Relaxed structures from a DFT study of an N vacancy near the interface of Si3N4 on the polar faces of GaN

They can include metastable forms and reference structures, such as a clean host or a free molecule. Learned potentials proposed many of the starting structures, and made any amorphous part.

A periodic cell (Ga150H42N291Si100, charge -1), relaxed in HSE06:
583
Lattice="11.0371 11.4701 0 -11.9201 11.4701 0 -0.2932 -0.2245 23.9293" pbc="T T T"
H -4.237 10.297 0.033
H 7.267 10.255 0.028
N -1.743 12.671 0.455
N 9.719 12.651 0.479
N 0.002 6.581 0.626
N -5.777 16.438 0.642
N -0.398 18.083 0.557
N -2.312 4.374 0.704
N -2.671 15.854 0.739
N 2.153 8.826 0.84
N -0.945 9.608 0.806
N -7.171 11.063 0.786
N 4.295 11.071 0.76
N -4.918 13.416 0.847
N 6.556 13.414 0.824
N 3.409 14.173 0.843
N 5.698 16.441 0.771
N -1.381 21.073 0.81
N 0.733 3.495 0.911
N 3.035 5.739 0.885
N -6.21 8.065 0.915
N 5.256 8.057 0.876
N -10.235 11.861 0.899
N 1.246 11.885 0.865
N -8.1 14.136 0.865
N 0.356 15.021 0.854
N 2.627 17.232 0.902
N -3.611 18.801 0.933
N 1.733 20.306 0.853
N -3.176 7.342 0.956
N -4.061 10.388 1.021
N 7.412 10.37 1.018
Ga -3.176 13.957 1.25
Ga 4.777 6.198 1.331
Ga 9.227 10.93 1.339
Ga -2.249 10.955 1.328
Ga 8.303 13.936 1.266
Ga -6.22 14.671 1.327
Ga 0.395 1.617 1.419
Ga 1.78 6.998 1.389
Ga -1.353 7.82 1.393
Ga 0.838 10.164 1.394
Ga 6.086 11.713 1.437
Ga 2.937 12.359 1.448
Ga -0.032 13.139 1.367
Ga 5.259 14.629 1.41
Ga -0.932 16.331 1.449
Ga -4.102 16.989 1.405
Ga 4.321 17.721 1.431
Ga 1.347 18.482 1.378
Ga -1.788 19.275 1.36
Ga 0.398 21.614 1.417
Ga 2.576 4.043 1.477
Ga -0.545 4.829 1.46
Ga -3.631 5.546 1.476
Ga -7.558 9.323 1.511
Ga 3.913 9.312 1.473
Ga -5.392 11.731 1.457
Ga -8.542 12.339 1.479
Ga 2.159 15.538 1.484
Ga -4.479 8.605 1.575
Ga 6.991 8.575 1.556
N 4.814 6.296 3.347
N -1.376 7.833 3.345
N -2.259 10.926 3.309
N 9.216 10.915 3.316
N -0.084 13.201 3.346
N -3.117 13.961 3.277
N 8.358 13.956 3.286
N -6.271 14.723 3.34
N -1.813 19.296 3.324
N 0.352 1.71 3.383
N 2.563 3.98 3.421
N -0.518 4.809 3.374
N -3.602 5.536 3.397
N 1.688 7.072 3.368
N 3.907 9.348 3.398
N -7.568 9.35 3.43
N 0.812 10.109 3.369
N -5.389 11.65 3.414
N 6.09 11.648 3.396
N -8.445 12.395 3.429
N 3.037 12.406 3.402
N 5.217 14.72 3.373
N 2.137 15.459 3.424
N -0.937 16.29 3.365
N -4.046 17 3.355
N 4.38 17.777 3.402
N 1.255 18.546 3.367
N 0.372 21.569 3.39
N -4.475 8.603 3.48
N 6.998 8.591 3.461
Ga -4.915 13.465 3.932
Ga 0.804 3.487 4.016
Ga -2.273 4.249 4.002
Ga 3.035 5.787 3.965
Ga -0.053 6.583 4.032
Ga -3.132 7.323 4.034
Ga 5.222 8.053 4.034
Ga 2.122 8.847 4.017
Ga -0.95 9.638 3.987
Ga -4.024 10.421 4.017
Ga 7.449 10.403 4.003
Ga 4.343 11.138 4.044
Ga -10.233 11.896 4.01
Ga 1.242 11.91 3.98
Ga -1.83 12.699 3.995
Ga 9.643 12.683 4.013
Ga 6.57 13.448 3.954
Ga -8.008 14.191 4.02
Ga 3.466 14.19 4.029
Ga 0.368 14.966 4.009
Ga -2.711 15.729 3.97
Ga -5.82 16.484 3.993
Ga 5.663 16.487 4.031
Ga 2.587 17.265 3.99
Ga -0.489 18.06 4.03
Ga -3.574 18.776 4.003
Ga 1.684 20.315 4.039
Ga -1.393 21.094 3.989
Ga -6.247 8.074 4.072
Ga -7.131 11.144 4.073
N 3.023 5.793 5.94
N -0.954 9.642 5.944
N 6.566 13.449 5.929
N -4.917 13.452 5.923
N -2.706 15.739 5.93
N -5.806 16.494 5.948
N -1.392 21.107 5.948
N -1.388 1.213 5.973
N 0.81 3.5 5.97
N -2.266 4.267 5.951
N -0.068 6.573 5.976
N -3.139 7.338 5.973
N -6.251 8.091 6.007
N 5.224 8.082 5.976
N -9.346 8.867 5.987
N 2.129 8.866 5.967
N -4.026 10.409 5.971
N 7.453 10.403 5.957
N -7.135 11.151 6.017
N 4.343 11.15 5.989
N -10.23 11.916 5.983
N 1.245 11.922 5.955
N -1.83 12.688 5.96
N -8.016 14.203 5.979
N 3.463 14.207 5.979
N 0.369 14.975 5.962
N 5.674 16.497 5.972
N 2.582 17.27 5.957
N -0.505 18.047 5.975
N -3.577 18.802 5.951
Ga 0.381 1.722 6.633
Ga -2.718 2.484 6.591
Ga 2.582 4.015 6.6
Ga -0.497 4.778 6.599
Ga -3.595 5.548 6.574
Ga 4.784 6.286 6.587
Ga 1.716 7.072 6.586
Ga -1.377 7.872 6.604
Ga -4.475 8.623 6.589
Ga 7.001 8.611 6.561
Ga -7.584 9.367 6.627
Ga 3.897 9.36 6.595
Ga -10.67 10.141 6.631
Ga 0.808 10.145 6.61
Ga -2.266 10.909 6.615
Ga 9.213 10.9 6.612
Ga -5.36 11.681 6.604
Ga 6.118 11.67 6.587
Ga -8.471 12.432 6.633
Ga 3.005 12.429 6.608
Ga -0.065 13.197 6.618
Ga -3.164 13.959 6.578
Ga -6.247 14.709 6.587
Ga 5.233 14.707 6.591
Ga 2.137 15.488 6.6
Ga -0.945 16.252 6.589
Ga -4.041 17.013 6.555
Ga 4.342 17.765 6.607
Ga 1.271 18.548 6.603
Ga -1.821 19.337 6.601
N -2.719 2.499 8.542
N -3.599 5.569 8.51
N 4.785 6.283 8.538
N 1.717 7.082 8.53
N -4.484 8.631 8.534
N 6.997 8.626 8.508
N 3.895 9.356 8.535
N 6.108 11.669 8.549
N -3.17 13.969 8.537
N -6.257 14.708 8.546
N 5.225 14.711 8.542
N -0.934 16.263 8.543
N -4.046 17.034 8.497
N 1.274 18.559 8.544
N 0.392 1.73 8.605
N 2.58 4.018 8.563
N -0.484 4.788 8.551
N -6.692 6.291 8.554
N -1.373 7.905 8.551
N -7.588 9.359 8.567
N -10.663 10.146 8.601
N 0.81 10.15 8.578
N -2.272 10.912 8.575
N 9.216 10.909 8.572
N -5.376 11.67 8.57
N -8.473 12.44 8.592
N 3.004 12.441 8.56
N -0.061 13.204 8.588
N 2.134 15.492 8.558
N -1.813 19.373 8.55
Ga -2.271 4.304 9.129
Ga -0.056 6.602 9.132
Ga -3.144 7.359 9.128
Ga -6.246 8.085 9.149
Ga 5.235 8.075 9.12
Ga -2.72 15.772 9.125
Ga -0.499 18.072 9.141
Ga -3.587 18.822 9.11
Ga -1.389 1.229 9.192
Ga -5.351 5.021 9.158
Ga 3.014 5.797 9.2
Ga -9.347 8.859 9.232
Ga 2.131 8.86 9.192
Ga -4.042 10.404 9.199
Ga 7.443 10.398 9.172
Ga -7.16 11.145 9.191
Ga 4.319 11.145 9.151
Ga -1.841 12.704 9.189
Ga -4.933 13.455 9.197
Ga 6.552 13.454 9.179
Ga -8.022 14.225 9.234
Ga 3.454 14.223 9.207
Ga 0.387 14.989 9.234
Ga -5.796 16.486 9.158
Ga 2.569 17.273 9.203
Ga 0.84 3.516 9.25
Ga -0.94 9.681 9.276
Ga -10.214 11.912 9.289
Ga 1.261 11.92 9.255
Ga -1.375 21.147 9.285
N -3.133 7.387 11.043
N -2.727 15.818 11.05
N -3.573 18.851 11.024
N -1.408 1.253 11.129
N -2.274 4.352 11.052
N -5.336 4.995 11.108
N -0.067 6.642 11.05
N 5.251 8.043 11.055
N -6.233 8.054 11.085
N 2.141 8.845 11.142
N 7.433 10.407 11.141
N -7.203 11.099 11.13
N 4.282 11.106 11.084
N -1.866 12.725 11.13
N 6.554 13.449 11.145
N -5.783 16.459 11.113
N 2.561 17.284 11.148
N -0.505 18.111 11.061
N 3.003 5.808 11.152
N -9.336 8.836 11.19
N -4.062 10.407 11.173
N 1.268 11.918 11.221
N -4.936 13.446 11.169
N -8.025 14.24 11.197
N 3.453 14.239 11.162
N 0.381 15.012 11.23
N 0.84 3.54 11.251
N -0.939 9.75 11.305
N -10.207 11.901 11.265
N -1.366 21.216 11.318
Ga -2.698 2.574 11.684
Ga -0.51 4.876 11.653
Ga -3.604 5.63 11.714
Ga -6.683 6.259 11.706
Ga 4.795 6.253 11.709
Ga -1.385 7.904 11.742
Ga -4.48 8.593 11.711
Ga 7.004 8.596 11.672
Ga 3.933 9.293 11.688
Ga -5.454 11.645 11.739
Ga 6.036 11.642 11.685
Ga -3.152 14.045 11.702
Ga -0.968 16.346 11.653
Ga -4.052 17.102 11.709
Ga -1.832 19.372 11.735
Ga 1.667 7.068 11.787
Ga -7.551 9.286 11.756
Ga 3.039 12.438 11.839
Ga -0.092 13.194 11.829
Ga -6.258 14.701 11.804
Ga 5.222 14.7 11.76
Ga 1.224 18.527 11.828
Ga 0.357 1.722 11.853
Ga 0.916 10.131 11.947
Ga -2.36 11.015 11.863
Ga 9.134 11.011 11.852
Ga -8.44 12.44 11.881
Ga 2.157 15.532 11.914
Ga 2.612 4.069 11.966
Ga -10.551 10.113 12.015
H 0.228 1.541 13.4
H 3.259 12.579 13.414
H -0.231 13.006 13.372
N -2.494 2.964 13.53
N 5.692 11.531 13.522
H -8.236 12.593 13.461
N -0.657 5.209 13.59
N -3.381 5.773 13.627
N -6.463 6.104 13.598
N 5.011 6.117 13.615
N -1.477 7.815 13.644
N -4.492 8.271 13.598
N 6.989 8.304 13.559
N -5.823 11.534 13.578
N -2.988 14.44 13.552
N -1.146 16.685 13.583
N -3.853 17.259 13.625
N -1.939 19.299 13.632
N 1.388 7.183 13.703
N -7.422 8.68 13.746
N 4.057 8.731 13.656
N 2.485 15.781 13.79
N 0.934 18.615 13.752
N 2.962 4.309 13.858
N 1.519 9.898 13.859
N -2.909 11.499 13.935
N 8.623 11.492 13.904
N -6.344 14.636 13.929
N 5.134 14.631 13.863
H 0.007 4.544 14.013
H 4.276 9.661 14.04
N -9.904 9.83 13.967
H -0.483 16.021 14.011
Si -2.3 4.58 14.066
Si 5.495 7.646 14.137
H -7.221 9.613 14.134
H -5.369 14.884 14.129
H 6.098 14.915 14.073
Si -2.783 16.062 14.08
Si -3.533 18.898 14.144
Si -3.074 7.412 14.154
Si -5.983 7.609 14.195
Si -0.203 6.842 14.279
Si -0.686 18.315 14.28
Si 2.355 8.436 14.368
Si 4.087 16.135 14.358
Si -7.362 16.159 14.433
H 0.517 2.682 14.494
H -2.165 11.013 14.493
H 9.352 10.992 14.463
H -0.011 14.158 14.466
Si 1.933 19.815 14.486
Si -4.522 11.207 14.634
Si 6.999 11.217 14.572
Si -6.296 12.848 14.642
Si 5.218 12.863 14.559
Si -3.085 13.211 14.721
Si 8.445 13.205 14.693
N 0.084 14.911 15.148
N 0.589 3.429 15.187
Si 0.839 10.679 15.154
Si 2.202 3.958 15.341
Si -10.552 10.616 15.272
N -4.649 12.864 15.326
N 6.861 12.876 15.258
Si 1.705 15.423 15.262
N -10.358 12.292 15.544
N 1.056 12.345 15.463
N -0.851 10.703 15.633
N -2.259 4.322 15.729
N -2.741 15.814 15.746
N -1.223 22.138 15.671
N 5.694 7.698 15.841
N 2.9 14.266 15.832
N -1.342 1.843 15.893
N -5.783 7.647 15.904
N -3.003 7.845 15.863
N -4.891 10.168 15.913
N 6.659 10.23 15.889
N -7.25 11.972 15.944
N 4.257 12.047 15.855
N -1.829 13.339 15.919
N -8.526 14.278 15.942
N -3.479 19.322 15.854
N -0.369 6.763 16.04
N 2.778 8.216 16.017
N -0.885 18.238 16.029
N 4.236 16.339 16.085
Si -0.846 3.466 16.167
N -8.677 8.037 16.167
Si 2.571 12.7 16.235
Si -1.327 14.961 16.177
N -7.221 16.375 16.193
Si -0.068 0.814 16.298
H -2.427 5.107 16.341
Si -0.549 12.313 16.285
Si -8.879 12.703 16.34
Si -4.436 8.584 16.437
Si 7.032 8.629 16.417
H -2.934 16.579 16.378
N 1.475 16.753 16.403
N 1.963 5.283 16.479
Si 4.333 8.063 16.711
N 1.25 10.12 16.762
Si 5.355 10.982 16.841
Si -1.658 7.563 16.898
Si -7.104 7.93 16.893
N -10.195 10.015 16.905
Si -6.2 10.856 16.919
Si -2.177 19.013 16.93
H 5.982 13.612 17.04
Si 4.067 14.847 16.975
H -5.525 13.577 17.143
Si -7.391 14.88 17.112
Si 0.488 5.726 17.224
Si -0.38 10.209 17.239
Si 2.97 16.89 17.201
Si 0.017 17.225 17.167
Si 3.447 5.488 17.316
N 4.292 9.714 17.302
Si -0.818 21.654 17.292
Si 2.567 9.396 17.394
N -7.236 9.574 17.508
N -0.451 4.187 17.634
Si -8.969 9.154 17.605
N -0.866 15.684 17.625
N 5.25 13.886 17.698
H -4.691 6.162 17.811
N -6.254 13.833 17.813
N -1.108 8.885 17.911
N 2.16 12.851 17.894
N -1.642 20.367 17.926
N -0.137 0.309 18.004
N 3.914 6.974 18.006
N -0.584 11.774 17.986
N -9.357 12.907 17.965
H -5.203 17.401 17.959
N -2.071 6.433 18.103
N 7.065 8.828 18.126
N 6.459 11.665 18.145
N -2.62 17.873 18.133
N 3.601 18.185 18.1
N -4.379 8.752 18.151
N -5.063 11.542 18.168
N 3.028 15.496 18.194
N 3.504 4.112 18.35
H 1.635 12.1 18.313
H -9.911 12.171 18.378
H 8.26 13.468 18.584
N 0.106 18.219 18.595
N 0.642 6.617 18.727
H -3.129 13.57 18.675
Si -3.575 6.016 18.757
Si -4.075 10.331 18.884
Si 7.404 10.409 18.854
Si 2.205 14.22 18.932
Si -4.082 17.37 18.915
Si -1.592 3.845 18.977
Si -9.245 14.251 19.032
N -1.911 2.156 19.093
N 2.382 9.139 19.099
Si 5.507 12.822 19.119
Si -1.839 15.33 19.083
N -3.279 4.392 19.187
Si -6 12.642 19.177
N -2.234 13.639 19.151
N -9.368 8.82 19.332
Si -1.107 0.679 19.423
Si -0.929 6.447 19.418
Si -1.523 12.111 19.439
N -3.53 15.82 19.413
Si -1.41 17.961 19.385
Si 3.403 7.737 19.478
N -2.447 10.613 19.488
N 9.009 10.67 19.476
Si -1.291 9.239 19.619
Si -1.818 20.746 19.632
Si -4.964 8.116 19.723
Si 6.478 8.202 19.684
Si 3.809 17.762 19.817
N -6.988 11.313 19.931
N 4.575 11.529 19.913
Si 1.123 18.724 19.936
N 1.224 2.918 20.006
N 0.819 14.505 19.955
N -0.84 4.857 20.122
N 4.837 8.329 20.134
N -8.066 13.722 20.135
N -0.991 16.444 20.096
N -3.96 6.848 20.244
N 3.315 13.831 20.15
N 4.95 16.406 20.183
Si 1.641 6.472 20.275
N -6.575 7.918 20.264
N -4.816 9.74 20.321
N 6.713 9.839 20.312
N 2.101 17.333 20.259
N -4.498 18.394 20.277
N -2.056 19.232 20.328
Si -4.423 4.092 20.405
N -1.533 7.74 20.36
Si 1.809 10.111 20.441
N 5.921 13.993 20.36
N 0.097 9.812 20.511
N -9.789 11.739 20.516
N 1.715 11.834 20.452
N -5.41 13.641 20.454
Si -9.757 10.018 20.588
Si -4.657 15.22 20.575
N -6.129 16.108 20.634
Si 0.672 16.128 20.625
N -0.469 21.323 20.579
Si 0.753 4.444 20.687
Si -6.707 9.704 20.806
Si 4.877 9.972 20.759
Si -8.158 12.154 20.793
Si 3.336 12.258 20.79
Si 4.423 14.869 20.768
Si -6.896 14.647 20.869
Si 0.7 13.075 21.049
Si 1.109 1.515 21.096
H -0.266 10.583 21.086
H -0.835 22.127 21.099
N -0.516 0.89 21.154
N -0.891 12.349 21.151
Si -2.776 7.359 21.488
H 0.42 8.091 21.541
Si -3.263 18.848 21.486
H -0.319 19.676 21.5
N 3.176 9.974 21.596
N 0.239 18.826 21.555
N 0.747 7.141 21.704
N -8.345 9.824 21.69
Si -4.207 10.075 21.925
Si 7.29 10.113 21.925
N -3.513 11.717 22.141
N -4.131 4.309 22.153
N 7.921 11.753 22.173
H -4.328 12.338 22.178
N -3.277 8.722 22.339
N 8.204 8.758 22.349
N -4.39 15.526 22.284
N 0.343 16.298 22.339
N 0.584 4.692 22.411
N -1.983 6.01 22.429
N -5.948 10.121 22.397
N 5.559 10.239 22.386
N 4.072 15.128 22.431
N -2.375 17.49 22.387
Si -1.69 1.21 22.531
H 7.116 12.29 22.508
N -7.875 12.353 22.475
N 3.649 12.434 22.466
Si -2.075 12.686 22.523
N 1.262 13.773 22.533
N -7.424 15.008 22.466
N 1.626 2.215 22.59
N -1.422 2.952 22.574
H -5.983 6.131 22.587
H 5.676 6.2 22.597
N -1.714 14.458 22.551
Si -6.073 16.192 22.627
Si -0.614 17.698 22.655
Si -0.24 6.147 22.766
Si -2.541 4.357 22.854
Si 4.051 10.847 22.938
Si -2.86 15.813 22.9
Si 5.347 16.2 22.949
Si -7.432 10.786 22.962
Si 2.996 13.887 23.049
Si 0.31 3.222 23.134
Si -8.517 13.823 23.074
Si -0.022 14.81 23.061
H 1.903 8.589 23.75
H -1.322 9.354 23.718
H -1.744 20.838 23.721
H -6.464 7.897 23.827
H 5.023 7.888 23.788
H 1.494 20.09 23.763
H -3.505 7.269 23.874
H -3.952 18.738 23.855
